Calculated properties

According to DD-r2SCANH, Mg2SiO4 in Pmma has an energy by which the lowest direct gap exceeds the band gap with the DD-r2SCANH functional of 0.00 eV. At the DD-r2SCANH level, CaAl₂C₂ in P-3m1 shows an energy by which the lowest direct gap exceeds the band gap with the DD-r2SCANH functional of 1.16 eV.